Computed values

Crystal	Space group	System	Functional	Work function Φ [eV]
(101)-oriented WNiB2 surface	Pnma	no spin	DFT (r2SCAN)	4.60
(110)-oriented Fe2Pd surface	Fd-3m	-	DFT (r2SCAN)	4.17
(019)-oriented Cs2Au3 surface	Immm	-	r2SCAN+rVV10	2.56
(110)-oriented ScTi2Ru3 surface	P4/mmm	-	DFT (PBEsol)	4.31
CaCu2Al	R-3m	(0001) surface	DFT (r2SCAN)	2.61
(110)-oriented WMo2Tc3Al surface	P4/nmm	-	DFT (r2SCAN)	4.69
(511)-oriented PdZn surface	Cmmm	-	DFT (r2SCAN)	4.69
(101)-oriented CsAu2Cd2 surface	I4/mmm	-	r2SCAN+rVV10	2.33